Calculated properties

When ZnGa4P4S (R3m) (+1.5% biaxial strain in the (11-20) plane) is calculated with r2SCAN meta-GGA, the lowest zone-center optical phonon frequency (negative if imaginary) is 57.55 cm^-1, the relative permittivity ε_r (electronic contribution, averaged over directions) is 8.635 and the long-wavelength refractive index n_∞ averaged over polarisation directions is 2.939.